Computed values

gas-phase ion-pair formation e⁻ + c-C5F8 → C5F7⁺ (SMILES F[C]1C(F)=C(F)C(F)(F)C1(F)F) + F⁻ + e⁻, parent molecule: octafluorocyclopentene by PBE0-D3(BJ)//ωB97X-D3(BJ) (remark: not checked against measurements) → thermochemical threshold energy at 0 K 9.73 eV
polar dissociation of an isolated Mo(O)H molecule to MoH⁺ and O⁻ by electron impact by PBE0-D3(BJ)//ωB97X-D3(BJ) (remark: not checked against measurements) → thermochemical threshold energy at 0 K 11.97 eV
dissociative ionization of gaseous Bi(SH)3 by electron impact to give Bi(SH)2 + SH⁺ + 2 e⁻ by CCSD(T)//ωB97X-D3(BJ) (remark: not checked against measurements) → thermochemical threshold energy at 0 K 12.62 eV
the gas-phase dissociative ionization e⁻ + Mo(CO)4(PF3) → Mo(CO)3(PF3) + CO⁺ + 2 e⁻ by r²SCAN-D4//ωB97X-D3(BJ) (remark: not checked against measurements) → thermochemical threshold energy at 0 K 15.62 eV
gas-phase ion-pair formation e⁻ + Ni(OMe) → Ni⁺ + OCH3⁻ + e⁻ by ωB97M-V//ωB97X-D3(BJ) (remark: not checked against measurements; the double hybrid and the other functionals disagree) → thermochemical threshold energy at 0 K 8.82 eV
gas-phase dissociative electron attachment e⁻ + GaCl(OEt) → GaCl⁻ + OEt by CCSD(T)//ωB97X-D3(BJ) (remark: not checked against measurements; a structure keeps a stray imaginary mode) → thermochemical threshold energy at 0 K 1.33 eV
the gas-phase dissociative ionization e⁻ + AlCl2(NEtMe) → AlCl2 + NEtMe⁺ (rearranged) + 2 e⁻ by r²SCAN-D4//ωB97X-D3(BJ) (remark: not checked against measurements) → thermochemical threshold energy at 0 K 9.02 eV
gas-phase DEA reaction HfHF3 + e⁻ → HfF3 + H⁻ by B2GP-PLYP-D3(BJ)//ωB97X-D3(BJ) (remark: not checked against measurements) → thermochemical threshold energy at 0 K 2.81 eV
gas-phase ion-pair formation e⁻ + TiMeCl → TiCl⁺ + CH3⁻ + e⁻ by ωB97M-V//ωB97X-D3(BJ) (remark: not checked against measurements) → thermochemical threshold energy at 0 K 9.61 eV
gas-phase dissociative electron attachment e⁻ + Mo(CO)2(CNMe) → Mo(CO)(CNMe)⁻ + CO, CNMe: methyl isocyanide by ωB97M-V//ωB97X-D3(BJ) (remark: not checked against measurements) → thermochemical threshold energy at 0 K 1.43 eV
dissociative electron attachment to gas-phase SiO(OH)2 forming OH⁻ and SiO(OH) by ωB97M-V//ωB97X-D3(BJ) (remark: not checked against measurements) → thermochemical threshold energy at 0 K 3.70 eV
the gas-phase dissociative electron attachment e⁻ + Te(NH2)(NEtMe) → Te(NH2) + NEtMe⁻ by r²SCAN-D4//ωB97X-D3(BJ) (remark: not checked against measurements) → thermochemical threshold energy at 0 K 1.09 eV
gas-phase DEA reaction InBr3(C2H4) + e⁻ → InBr2(C2H4) + Br⁻ by CCSD(T)//ωB97X-D3(BJ) (remark: not checked against measurements) → thermochemical threshold energy at 0 K 0.07 eV
dissociative ionization of gaseous GeCl(NH2) by electron impact to give GeCl + NH2⁺ + 2 e⁻ by PBE0-D3(BJ)//ωB97X-D3(BJ) (remark: not checked against measurements) → thermochemical threshold energy at 0 K 14.77 eV
gas-phase dissociative ionization e⁻ + MoO2EtCl → MoO2Cl⁺ + C2H5 + 2 e⁻ by CCSD(T)//ωB97X-D3(BJ) (remark: not checked against measurements; some of this molecule's thresholds have a large triples correction) → thermochemical threshold energy at 0 K 12.17 eV
the gas-phase dissociative ionization e⁻ + CHClBrI → CClBrI⁺ + H + 2 e⁻ by CCSD(T)//ωB97X-D3(BJ) → thermochemical threshold energy at 0 K 11.67 eV
the gas-phase dissociative ionization e⁻ + BBrI2 → BI2 + Br⁺ + 2 e⁻ by r²SCAN-D4//ωB97X-D3(BJ) (remark: not checked against measurements) → thermochemical threshold energy at 0 K 15.86 eV
the gas-phase dissociative ionization e⁻ + MoMeF5 → MoF5⁺ + CH3 + 2 e⁻ by B2GP-PLYP-D3(BJ)//ωB97X-D3(BJ) (remark: not checked against measurements) → thermochemical threshold energy at 0 K 11.03 eV
polar dissociation of an isolated SbHBr2 molecule to SbBr2⁺ and H⁻ by electron impact by B2GP-PLYP-D3(BJ)//ωB97X-D3(BJ) (remark: not checked against measurements) → thermochemical threshold energy at 0 K 10.02 eV
the gas-phase dissociative ionization e⁻ + TiF3(NMe2) → TiF3⁺ + NMe2 + 2 e⁻ by PBE0-D3(BJ)//ωB97X-D3(BJ) (remark: not checked against measurements) → thermochemical threshold energy at 0 K 12.44 eV
gas-phase dissociative electron attachment e⁻ + MoCl5(NHtBu) → MoCl4(NHtBu) + Cl⁻ by PBE0-D3(BJ)//ωB97X-D3(BJ) (remark: not checked against measurements; the neutral has a lower form) → thermochemical threshold energy at 0 K -2.31 eV
gas-phase dissociative ionization e⁻ + BCl(NEt2) → B(NEt2) + Cl⁺ + 2 e⁻ by PBE0-D3(BJ)//ωB97X-D3(BJ) (remark: not checked against measurements) → thermochemical threshold energy at 0 K 17.00 eV
gas-phase dissociative electron attachment e⁻ + SiF2(NEt2) → SiF2⁻ + NEt2 by ωB97M-V//ωB97X-D3(BJ) (remark: not checked against measurements) → thermochemical threshold energy at 0 K 1.61 eV
the gas-phase ion-pair formation e⁻ + GaMe2 → GaMe⁺ + CH3⁻ + e⁻ by r²SCAN-D4//ωB97X-D3(BJ) (remark: not checked against measurements) → thermochemical threshold energy at 0 K 9.28 eV